Computed values

Pd6ZnSi in I4/mmm by r2SCAN → calculated band gap 0.00 eV
MgY3Ir2 in P4/mmm, (101) facet, 9.9 Å film by LDA → calculated band gap 0.00 eV
Mg2La3Au3Sn in Amm2 by HSE06 → calculated band gap 0.00 eV
Zr3PtN in Cmcm by HISS → calculated band gap 0.00 eV
Sc5PSe4 in I4/m by HSE06 → calculated band gap 0.00 eV
Y2ScGa6 in P6/mmm, (10-10) facet, 12.7 Å film by HISS → calculated band gap 0.00 eV
BaIrRh2In4 in R-3m, (10-10) facet, 3.9 Å film by PBEsol → calculated band gap 0.00 eV
SrCu in R-3m, (11-20) facet, 4.3 Å film by HSE06 → calculated band gap 0.00 eV